ordered HfGe0.5Si0.5O4 (space group I-4) by DFT (r2SCAN) → electron effective mass 1.40 electron masses
Ca4Sn2S3O5 (space group Pm), biaxially strained by -0.5% in the (001) plane by WC → electron effective mass 0.32 electron masses
ordered Sr0.5Ca0.5HfO3 (space group P4/mmm) by DFT (r2SCAN) → electron effective mass 0.50 electron masses
ordered In0.8Ga0.2As (space group I-4) by MGGAC → electron effective mass 0.07 electron masses
Pb2CdBr6 (space group P-31m) by rev-vdW-DF2 → electron effective mass 0.48 electron masses
BeZnSi2As4 (space group C2) by DFT (r2SCAN) (remark: doubtful) → electron effective mass 0.35 electron masses
SiO2 (silica) (space group P6_322), uniaxial strain ε = -1.6% along [11-20] by DFT (LDA) → electron effective mass 0.58 electron masses; vs measured: SiO2 (amorphous): electron mass 0.5 m_e (film, tunnelling effective mass, thermally grown thin oxide, Fowler-Nordheim tunnelling)
Li5HF4 (space group R-3m), biaxially strained by +3% in the (0001) plane by hybrid DFT (HSE06) → electron effective mass 0.72 electron masses
C18H12N4 (space group P-1), under an applied pressure of 0.5 GPa by DFT (LDA) → electron effective mass 1.36 electron masses
Sr2NCl (strontium nitride chloride) (space group Fd-3m) by DFT (r2SCAN) → electron effective mass 0.49 electron masses
SiCl4 (silicon tetrachloride) (space group I-43m), under an applied pressure of 0.5 GPa by rVV10 → electron effective mass 0.71 electron masses
In2HfBr5I (space group I4mm) by r2SCAN+rVV10 → electron effective mass 1.05 electron masses